Calculated properties

ωB97X-D3(BJ) gives the gas-phase silylation reaction MoO₂I₂ + SiHCl₃ → MoO₂(SiCl₃)I + HI (remark: a species has a lower, rearranged form) a Mo-Si distance (new bond in the first product) of 2.53 Å, a Mo-Si Mayer bond order (new bond in the first product) of 0.89 and a Hirshfeld charge on the Mo in the first product of 0.70 e.